First-principles data

PBE+D3 predicts that AsGePZn (space group No. 24) has an atomic volume of 21.9 Å^3/atom.
PBE predicts that the V_Cu⁰ defect in As₂Cu₄P₂Ti (space group No. 123) (36-atom cell) has an average outward breathing displacement of the defect's nearest neighbours of -0.182 Å and a maximum displacement of a host atom from its unrelaxed position of 0.537 Å.
PBE predicts that MoN₂Ti(112̄0) (space group No. 187) (8.5 Å film) (remark: doubtful: it includes the strain energy of another functional's geometry) has a surface formation energy of 2.55 J m⁻².
PBE gives the Ga_In⁰ defect in AlAs₃GaIn (space group No. 44) (30-atom cell) an average outward breathing displacement of the defect's nearest neighbours of -0.125 Å and a maximum displacement of a host atom from its unrelaxed position of 0.129 Å.
PBE+D3(BJ) gives an ultrathin sheet of beta-anhydrous magnesium chloride (space group No. 164) (3 layers) (remark: doubtful) a mean interlayer spacing ⟨d⟩ of 5.850 Å.
r²SCAN predicts that the (110) surface of rock-salt LiCl (space group Fm-3m) (8.9 Å film) has a valence band maximum below the vacuum level of 6.95 eV.
rSCAN gives the Mo_W defect in N₂TaW (space group No. 156) (25% Mo) a density of states within about 0.4 eV of the Fermi energy of 0.579 states/eV per atom.
PBEsol gives Al₄CuRh(100) (space group No. 97) (9.0 Å film) a ⟨dNN⟩ of 2.477 Å, a film thickness measured between the outermost atomic centers of 7.560 Å and a minimum distance between any two atoms of 2.442 Å.
r2SCAN+D3(BJ) gives cubic aluminium antimonide(110) (8.8 Å film) an electron affinity (EA) of 4.06 eV. When it is measured, the electron affinity is 3.65 eV (single crystal, (110) face, photoelectric threshold minus gap).
r²SCAN predicts that the (010) surface of ZrTa2C3 (space group Pmmn) (6.8 Å film) has a work function φ of 3.39 eV.
PBE predicts that AgBa₂Sb(110) (space group No. 225) (14.8 Å film) has a ⟨dNN⟩ of 3.551 Å, a film thickness measured between the outermost atomic centers of 11.71 Å and a minimum distance between any two atoms of 3.498 Å.
LDA gives AgORb (space group No. 139) a calculated largest Eg near the Fermi energy of 1.397 eV and a calculated electronic gap between occupied and empty levels of 1.397 eV.
PBE+D3(BJ) gives portlandite CaH₂O₂ a calculated largest Eg near the Fermi energy of 4.311 eV and a calculated electronic gap between occupied and empty levels of 4.311 eV.
r²SCAN gives Co₃Fe(111) (space group No. 221) (4.0 Å film) a surface formation energy of 2.40 J m⁻².
PBEsol gives HfNbO₁₂Pb₄Ti₂ (space group No. 38) a density of 8.786 g cm⁻³, a ⟨dNN⟩ of 2.034 Å, an a-axis lattice constant of 7.974 Å, a lattice constant b of 8.014 Å, a unit-cell parameter c of 8.209 Å and an average bond length from Hf to its 6 closest atoms of 2.077 Å.
PBE predicts that a sheet of SnGe2Sb6Se6Te6 has a ⟨dNN⟩ of 2.884 Å, a thickness excluding van der Waals radii of 11.09 Å, an a-axis lattice constant of 7.225 Å, an average bond length from Ge to its 3 closest atoms of 2.646 Å and an average bond length from Sn to its 3 closest atoms of 2.856 Å.
LDA gives B₂Fe₃Ni(110) (space group No. 42) (5.3 Å film) a work function φ of 4.92 eV.
PBE predicts that LaCu2Si2 (space group I4/mmm) has a density of states within about 0.2 eV of the Fermi energy of 0.278 states/eV per atom.
r²SCAN predicts that Pt₆SSe₅Te₆ (space group No. 157) (remark: doubtful: it includes the strain energy of another functional's geometry) has a mixing enthalpy with respect to P3̄m1 PtSTe and P3̄m1 PtSeTe of 0.284 meV per atom.
PBEsol+D3 predicts that CuGaI₄ (space group No. 12) (remark: doubtful: it includes the strain energy of another functional's geometry) has a formation energy from the elements of -0.58 eV per atom.
r²SCAN gives the (11-20) surface of Zn4S3Se (space group P3m1) (9.6 Å film) a calculated minimum direct band gap of 2.875 eV.
PBEsol gives zinc-blende gallium monoarsenide(110) (space group No. 216) (4.1 Å film) (remark: doubtful: it includes the strain energy of another functional's geometry) a surface formation energy of 0.59 J m⁻². In the lab, it shows a surface energy of 0.87 J/m² ((110) face, fracture energy, fracture experiments).
PBE+D3(BJ) predicts that an ultrathin sheet of NbS₆SnV (space group No. 8) (2 layers) has an energy of cleavage of 0.49 J m⁻².
PBE gives a neutral H interstitial in Sn2GeSi3N8 (space group Pm) (28-atom cell) a cell spin magnetic moment of 0.958 Bohr magnetons and a largest single-site spin moment (m_max) of 0.136 Bohr magnetons.